First-principles data

At the DFT (r2SCAN) level, Sn-119 Moessbauer spectrometry of Pd4InSn12 (Im-3, no. 204) shows an isomer shift against CaSnO3 or SnO2 (Sn) of 2.37 mm/s, a quadrupole splitting (Sn) of 0.88 mm/s, a field gradient Vzz (Sn) of -10.4 ×10²¹ V/m² and a field gradient's asymmetry (Sn) of 0.37.
At the r²SCAN+rVV10 level, the 119Sn Mössbauer spectrum of Y2SnBi (Cmcm) shows an isomer shift against CaSnO3 or SnO2 (Sn) of 1.90 mm/s, a quadrupole splitting (Sn) of 1.31 mm/s, a field gradient Vzz (Sn) of -15.1 ×10²¹ V/m² and a field gradient's asymmetry (Sn) of 0.54.
According to DFT (r2SCAN), Sn-119 Moessbauer spectrometry of Sc2SnN (R-3m, no. 166) has an isomer shift against CaSnO3 or SnO2 (Sn) of 2.13 mm/s, a quadrupole splitting (Sn) of 2.82 mm/s, a field gradient Vzz (Sn) of -34.0 ×10²¹ V/m² and a field gradient's asymmetry (Sn) of 0.00.
At the r²SCAN+rVV10 level, Sn-119 Moessbauer spectrometry of La5Sn2P2 (Cmce, no. 64) shows an isomer shift against CaSnO3 or SnO2 (Sn) of 1.90 mm/s, a quadrupole splitting (Sn) of -1.25 mm/s, a field gradient Vzz (Sn) of 14.8 ×10²¹ V/m² and a field gradient's asymmetry (Sn) of 0.32.
At the r²SCAN+rVV10 level, Sn-119 Moessbauer spectrometry of AgSn2TeSe2 (Cmc21, no. 36) shows an isomer shift against CaSnO3 or SnO2 (Sn) of 2.97 mm/s, a quadrupole splitting (Sn) of 0.47 mm/s, a field gradient Vzz (Sn) of -5.45 ×10²¹ V/m² and a field gradient's asymmetry (Sn) of 0.43.
At the r²SCAN+rVV10 level, Sn-119 Moessbauer spectrometry of Sn2Se2S (Immm, no. 71) shows an isomer shift against CaSnO3 or SnO2 (Sn) of 2.57 mm/s, a quadrupole splitting (Sn) of -0.79 mm/s, a field gradient Vzz (Sn) of 9.58 ×10²¹ V/m² and a field gradient's asymmetry (Sn) of 0.04.
According to r²SCAN+rVV10, Sn-119 Moessbauer spectrometry of Cs2SnTe3 (P-1, no. 2) has an isomer shift against CaSnO3 or SnO2 (Sn) of 1.75 mm/s, a quadrupole splitting (Sn) of 1.03 mm/s, a field gradient Vzz (Sn) of -11.0 ×10²¹ V/m² and a field gradient's asymmetry (Sn) of 0.92.
According to DFT (r2SCAN), Sn-119 Moessbauer spectrometry of GaAlSn (F-43m, no. 216) has an isomer shift against CaSnO3 or SnO2 (Sn) of 2.29 mm/s and a quadrupole splitting (Sn) of 0.00 mm/s.
According to DFT (r2SCAN), Sn-119 Moessbauer spectrometry of Pd2SnTe (P21/c, no. 14) has an isomer shift against CaSnO3 or SnO2 (Sn) of 1.98 mm/s, a quadrupole splitting (Sn) of -0.72 mm/s, a field gradient Vzz (Sn) of 8.20 ×10²¹ V/m² and a field gradient's asymmetry (Sn) of 0.64.
At the DFT (r2SCAN) level, Sn-119 Moessbauer spectrometry of Y2Rh2Sn (C2/c, no. 15) shows an isomer shift against CaSnO3 or SnO2 (Sn) of 1.62 mm/s, a quadrupole splitting (Sn) of 0.64 mm/s, a field gradient Vzz (Sn) of -7.51 ×10²¹ V/m² and a field gradient's asymmetry (Sn) of 0.38.
According to r²SCAN+rVV10, Sn-119 Moessbauer spectrometry of Cs2HgSnI4 (C2/m, no. 12) has an isomer shift against CaSnO3 or SnO2 (Sn) of 4.05 mm/s, a quadrupole splitting (Sn) of 0.39 mm/s, a field gradient Vzz (Sn) of -4.43 ×10²¹ V/m² and a field gradient's asymmetry (Sn) of 0.58.
According to DFT (r2SCAN), the 119Sn Mössbauer spectrum of Zn2Ga6Sn (P4/mmm) has an isomer shift against CaSnO3 or SnO2 (Sn) of 2.86 mm/s, a quadrupole splitting (Sn) of -0.46 mm/s, a field gradient Vzz (Sn) of 5.57 ×10²¹ V/m² and a field gradient's asymmetry (Sn) of 0.00.
According to r²SCAN+rVV10, Sn-119 Moessbauer spectrometry of CsSn2Cl5 (I4/mcm, no. 140) has an isomer shift against CaSnO3 or SnO2 (Sn) of 4.00 mm/s, a quadrupole splitting (Sn) of -1.32 mm/s, a field gradient Vzz (Sn) of 14.6 ×10²¹ V/m² and a field gradient's asymmetry (Sn) of 0.77.
At the DFT (r2SCAN) level, Sn-119 Moessbauer spectrometry of SrAuSn (P-6m2, no. 187) shows an isomer shift against CaSnO3 or SnO2 (Sn) of 1.98 mm/s, a quadrupole splitting (Sn) of -1.12 mm/s, a field gradient Vzz (Sn) of 13.5 ×10²¹ V/m² and a field gradient's asymmetry (Sn) of 0.00.
According to DFT (r2SCAN), Sn-119 Moessbauer spectrometry of Sc5Pt6Sn (Immm, no. 71) has an isomer shift against CaSnO3 or SnO2 (Sn) of 1.71 mm/s, a quadrupole splitting (Sn) of -0.34 mm/s, a field gradient Vzz (Sn) of 3.96 ×10²¹ V/m² and a field gradient's asymmetry (Sn) of 0.43.
According to DFT (r2SCAN), Sn-119 Moessbauer spectrometry of TaVSn (I4mm, no. 107) has an isomer shift against CaSnO3 or SnO2 (Sn) of 1.51 mm/s, a quadrupole splitting (Sn) of 0.73 mm/s, a field gradient Vzz (Sn) of -8.76 ×10²¹ V/m² and a field gradient's asymmetry (Sn) of 0.00.